First-principles data

## dissociative electron attachment to gas-phase SiClBr₂I yielding SiClBrI⁻ + Br
ωB97M-V//ωB97X-D3(BJ) results
remark: not checked against measurements
0 K thermochemical limit for the reaction: 0.52 eV

## reaction RuO₃F₂(g) + e⁻ → RuO₃F⁺(g) + F⁻(g) + e⁻
ωB97M-V//ωB97X-D3(BJ) results
remark: not checked against measurements; unsure, as CCSD(T) disagrees; the double hybrid and the other functionals disagree; spin-contaminated
0 K thermochemical limit for the reaction: 8.93 eV